According to PBE, the (0001) surface of D019 Fe3Ga (8.2 Å thick layer) (remark: doubtful: it includes the strain energy of another functional's geometry) has a surface energy γ of 1.77 J m⁻².
According to PBE, the (110) surface of GaP (gallium monophosphide) (7.8 Å thick layer) has a surface energy γ of 0.74 J m⁻². In experiments on it, the surface energy is 1.5 J/m² (single crystal, (110) face, indentation bend fracture).
At the r2SCAN level, the (11-20) surface of As2Mn2Sr [No. 164] (7.9 Å thick layer) (remark: not the ground state; doubtful: it includes the strain energy of another functional's geometry) shows a surface energy γ of 0.68 J m⁻².
At the SevenNet-0 (machine-learned potential) level, the (11-20) surface of ClFTi [No. 194] (4.0 Å thick layer) shows a surface energy γ of 0.18 J m⁻².